Calculated properties

SbAs₂Se₆ in C2/c, (110) surface, slab thickness = 15.8 Å / HSE06 / computed bandgap energy 0.00 eV
NbWGe4 in C2/m, (110) surface, 12.4 Å film / GGA-PBEsol / electron work function 4.85 eV
GaInSTe in P6̄m2, point defect Sb_Te, substituted fraction x = 1/8 / r²SCAN+rVV10 / energy of substitution 1.10 eV
Cd₆SSe₃Te₂ in Pm / BEEF-vdW / computed occupied-unoccupied gap 0.130 eV